{"formula": "intermetallic LaPt4In", "sg": "F-43m", "xc": "DFT-r2SCAN", "remark": "has imaginary modes", "minimum phonon frequency (negative if imaginary) [cm⁻¹]": -11, "maximum phonon wavenumber [cm⁻¹]": 218}
{"formula": "iridium diboride (IrB2)", "sg": "Pmmn", "xc": "DFT-r2SCAN", "remark": "has imaginary modes", "minimum phonon frequency (negative if imaginary) [cm⁻¹]": -54, "maximum phonon wavenumber [cm⁻¹]": 827}
{"formula": "MoCrO4F", "sg": "P4/nmm", "xc": "r2SCAN+U", "remark": "has imaginary modes", "minimum phonon frequency (negative if imaginary) [cm⁻¹]": -68, "maximum phonon wavenumber [cm⁻¹]": 989, "maximum ωLO(Γ) [cm⁻¹]": 975}
{"formula": "pyrochlore Hg2Cu2SF6", "xc": "DFT-r2SCAN", "remark": "has imaginary modes", "minimum phonon frequency (negative if imaginary) [cm⁻¹]": -592}